Within DFT (r2SCAN), CsZnSb in P63/mmc (remark: doubtful) is found to have a CBM effective mass of 0.07 m_0. Within DFT-PBEsol, SrAuPdSi2 in I-4m2 is found to have a lowest optical phonon frequency at Γ (imaginary shown as negative) of 71.34 cm⁻¹, an ab-plane electron-phonon resistivity at 300 K of 24.75 uOhm cm, a c-axis electron-phonon resistivity at 300 K of 14.97 uOhm cm, a λe-ph of 0.481 and a 300 K electron mean free path of 6.675 nm. hcp Ru in P63/mmc was studied in DFT-PBEsol, where its lowest optical phonon frequency at Γ (imaginary shown as negative) equals 200.0 cm⁻¹. Within hybrid DFT (HSE06), Hf2Sn in Cmmm is found to have an electronic density of states near the Fermi level (within about 0.2 eV) of 0.492 states/eV per atom, a Hill-averaged shear modulus GH of 55.93 GPa, a Young's modulus (Voigt–Reuss–Hill average) of 144.4 GPa, an isotropic Poisson ratio (VRH) of 0.291, a longitudinal wave speed cL in a polycrystal of 3.950 km/s and a polycrystalline shear wave velocity of 2.144 km/s. Within rVV10, ZrSSe in P21/m (-0.75% biaxial strain in the (100) plane) is found to have a lowest optical phonon frequency at Γ (imaginary shown as negative) of 64.29 cm⁻¹. Mg2CdHg4S7 in R3m (+1.5% biaxial strain in the (0001) plane, other dimensions held) was studied in hybrid DFT (HSE06), where its lowest optical phonon frequency at Γ (imaginary shown as negative) equals 19.29 cm⁻¹. Au4AgIn in C2/m was studied in hybrid DFT (HSE06) (remark: without LO-TO splitting), where its highest-frequency Γ mode without LO–TO splitting equals 149 cm⁻¹. In the lab, SnSe2 (CdI2 type (C6), P-3m1) shows a smallest direct gap of 1.62 eV (direct transition, optical absorption). Within vdW-DF2, SnSe2 in I-42d (remark: doubtful: it relaxed to a cell whose proportions differ from the given one's by over 8%) is found to have a calculated minimum vertical band gap of 0.573 eV. Within hybrid DFT (HSE06), TiSeTe in P-3m1 is found to have a calculated band gap of 0.00 eV. Zn5S2Se2Te in R3m was studied in DFT-PBEsol (remark: doubtful), where its lattice thermal conductivity in the c direction at 300 K equals 6.271 W/mK. Cs4Na4Po3Te in I4mm was studied in DFT-PBEsol, where its average high-frequency dielectric constant equals 4.884 and its mean long-wavelength refractive index equals 2.210. Within r²SCAN-L, InAlN2 in R-3m (at 2.5 GPa) is found to have an average volume per atom of 10.4 A^3/atom.